| Formula | Space group | Case | Theory | Remark | Quadrupole coupling eQVzz/h of ⁵⁵Mn [MHz] |
|---|---|---|---|---|---|
| HfZrO₄ (HZO) | Pc, no. 7 | Mn_Hf defect, polar orthorhombic phase, Hf and Zr in alternate (001) planes, charge 0, spin 3/2, about C1 symmetry, nucleus: Mn with 6 O at 1.85 to 2.06 Å, part of the defect and with the most spin | r²SCAN on HSE06 geometries | not checked against measurements | 10.5 |
| anatase TiO2 | I41/amd | Mn on Ti's site, charge 0, spin 3/2, about D2d symmetry, nucleus: Mn with 6 O at 1.89 to 1.90 Å, part of the defect and with the most spin | DD-PBE0 on HSE06 geometries | not checked against measurements | -16.5 |
| zinc-blende SiGe | F-43m | interstitial Mn, an ordered alloy, charge +2, spin 5/2, about Td symmetry, nucleus: Mn with 4 Si at 2.51 to 2.52 Å and 6 Ge at 2.83 Å, part of the defect and with the most spin | DD-PBE0 on HSE06 geometries | not checked against measurements | 0.00 |
| wurtzite gallium(III) nitride | - | Mn_Ga-Nᵢ associate, charge +1, spin 2, about Cs symmetry, nucleus: Mn with 5 N at 1.83 to 2.03 Å, part of the defect and with the most spin | PBEsol on HSE06 geometries | not checked against measurements; a state with opposed spins is lower; not HSE06's ground state | 37.1 |